Calculated properties

When Cd5Se4S (P3m1) is calculated with G₀W₀@r2SCAN (with r2SCAN's spin-orbit coupling added), the computed least direct gap by G0W0 with spin-orbit coupling is 1.68 eV and the computed excess of the least direct gap over the band gap by G0W0 with spin-orbit coupling is 0.00 eV.